Calculated properties

PET-OMAD-S (machine-learned potential) gives ordered In₀.₂₅Al₀.₇₅N in Cm, No. 8 a cell volume per atom of 11.6 A^3/atom.

PET-OMat-S (machine-learned potential) predicts that MgPbSSe in R3m, No. 160 has a cell volume per atom of 23.8 A^3/atom.